Computed values

Within GFN1-xTB (tight binding), GaAl$_5$NP$_3$As$_2$ in Pm, monoclinic is found to have an arithmetic mean of the Voigt and Reuss shear moduli of 33.11 GPa, an isotropic Young's modulus in the Voigt–Reuss–Hill (VRH) scheme of 85.69 GPa, a highest Γ-point phonon frequency of the simulation cell of 443.8 cm^-1, an enthalpy of mixing ΔH$_{mix}$ from the Pm end members Ga$_6$NP$_3$As$_2$ and Al$_6$NP$_3$As$_2$ of -13.72 meV per atom, a polycrystalline Poisson's ratio ν (Hill average) of 0.294 and a Vickers hardness H$_V$ from an empirical formula of 5.000 GPa.
Within HSE06, yttrium incorporated on the vanadium sublattice ($\mathrm{Y_{V}}$) in zircon-type VScO$_4$ (site fraction 1/6) is found to have a substitutional energy of 3.14 eV.
Within PET-OMat-S+D3(BJ) (machine-learned potential), a (11$\bar{2}$0)-oriented AlAuS$_2$ surface in R$\bar{3}$m, rhombohedral (12.3 Å slab) is found to have a surface energy γ of 0.77 J/m^2.
Within HSE06, iridium incorporated on the rhodium sublattice ($\mathrm{Ir_{Rh}}$) (12-fold site) in Ga$_4$CuRh$_3$ in C2/m, monoclinic (site fraction 1/12) is found to have a substitutional energy of 0.57 eV.
Ni5Cu7 in P3m1 was studied in BEEF-vdW (remark: doubtful: it includes the strain energy of another functional's geometry), where its ΔE$_f$ equals 0.05 eV atom⁻¹.
The (010) surface of Sc3Ru2Co in Cmmm (13.3 Å film) was studied in BEEF-vdW, where its near-Fermi-level density of states (DOS, window half-width ≈ 0.2 eV) equals 0.735 states/eV per atom.
Within r2SCAN, CdGa4Sb4Se in Cm is found to have an a-axis lattice constant of 7.511 Å, a b of 4.336 Å and a c-axis length of 17.89 Å.
Lead incorporated on the indium sublattice ($\mathrm{Pb_{In}}$) in InTi$_2$Hf in P4/mmm, tetragonal (site fraction 1/8) was studied in PBEsol, where its substitutional energy equals 0.37 eV.
Au4GeP10 in R3m was studied in PBEsol, where its near-Fermi-level density of states (DOS, window half-width ≈ 0.4 eV) equals 0.154 states/eV per atom.
GaCr$_2$C in R3m, rhombohedral was studied in BEEF-vdW, where its near-Fermi-level density of states (DOS, window half-width ≈ 0.2 eV) equals 0.711 states/eV per atom and its mean carrier speed at the Fermi energy equals 2.816 10⁵ m/s.
a (100)-oriented Hg$_3$STe$_2$ surface in Imm2, orthorhombic (4.5 Å slab) was studied in vdW-DF-cx, where its E$_{vac}$ − E$_{VBM}$ equals 5.28 eV.
a (100)-oriented NiCs$_2$H$_4$ surface in I4/mmm, tetragonal (9.1 Å slab) was studied in HSE06, where its surface energy γ equals 0.20 J/m^2.
The neutral Cu vacancy in CuGaSiO4 in I212121 (28-atom supercell, elemental reference states) was studied in PBEsol, where its E$_{form}$ equals -0.52 eV.
Within r2SCAN, the neutral platinum vacancy ($\mathrm{V_{Pt}}$) in PtFeHf$_4$ in P4/mcc, tetragonal (24-site supercell, all Δμ = 0 relative to the elemental phases) is found to have an E$_{form}$ of 3.61 eV.
Within PBEsol, RhRb$_3$CsO$_4$ in Cm, monoclinic is found to have a V/N of 21.7 Å³/atom.
Neutral nickel on the sulfur site ($\mathrm{Ni_{S}}$) in NiSO$_4$ in Cmcm, orthorhombic (36-atom host supercell) was studied in r2SCAN+rVV10 (remark: not the ground state), where its total spin moment m$_s$ of the cell equals 14 μB and its maximum atom-resolved spin moment equals 1.723 μB.